{"compound": "monoclinic HfO2", "space_group": "P21/c", "system": "Co on Hf's site, charge -2, 3 unpaired electrons", "method": "DFT (r2SCAN)", "distance from Co to O (the nearest O) [Å]": 2.05, "stretching force constant between Co and O (the nearest O) [eV/Å²]": 2.6, "distance from Co to O (the 2nd nearest O) [Å]": 2.08, "stretching force constant between Co and O (the 2nd nearest O) [eV/Å²]": 2.4, "distance from Co to O (the 3rd nearest O) [Å]": 2.16, "stretching force constant between Co and O (the 3rd nearest O) [eV/Å²]": 0.8}
{"compound": "α-Al2O3", "space_group": "#167", "system": "Co_{i}, charge +1, 2 unpaired electrons", "method": "DFT (PBEsol)", "distance from Co to O (the 6 nearest O) [Å]": 2.05, "stretching force constant between Co and O (the 6 nearest O) [eV/Å²]": 6.6, "distance from Co to Al (the 2 nearest Al) [Å]": 2.18, "stretching force constant between Co and Al (the 2 nearest Al) [eV/Å²]": 9.8}